Computed values

According to r²SCAN+rVV10, a free-standing (111) film of 6 cation layers cut from monoclinic (P21/c) Hf0.5Zr0.5O2 (Hf and Zr in alternate planes, bare, doped with 1 La for Hf and 1 interstitial H per 49 Å² cell, dopants in the second cation layer) (remark: this method missed its lab check) has a segregation energy relative to the film center (negative if favorable) of -0.976 eV per La.

At the PBEsol on r²SCAN+rVV10 geometries level, an isolated slab with 6 metal-atom layers built from bulk P21/c ZrO$_{2}$ in the (111) orientation (clean film with 2 La on the Zr sublattice and 1 O vacancy per cell (A = 49 Å²), La in the cation layer nearest the vacuum) (remark: the same calculation in r2SCAN+rVV10 missed its lab check) shows a segregation energy relative to the film center (negative if favorable) of -1.427 eV per La.

At the one-shot HSE06 on r²SCAN+rVV10 orbitals and geometries level, a free-standing (111) film of 6 cation layers cut from polar orthorhombic (Pca21) HfO2 (polar axis c, with 1 × (OH⁻ added on the positive face and H⁺ added on the negative face), doped with 2 La for Hf and 1 O vacancy per 45 Å² cell, dopants in the outermost cation layer at the polarization's positive face) (remark: the same calculation in r2SCAN+rVV10 missed its lab check) shows a segregation energy relative to the film center (negative if favorable) of -1.480 eV per La.

At the r²SCAN+rVV10 level, a free-standing rutile (P42/mnm) TiO$_{2}$(110) slab with 6 cation layers (unpassivated slab, 2×1 in-plane supercell, 1 La in place of Ti and 1 H interstitial per 38 Å², dopants in the outermost cation plane) (remark: this method missed its lab check) shows a segregation energy relative to the film center (negative if favorable) of -1.962 eV per La.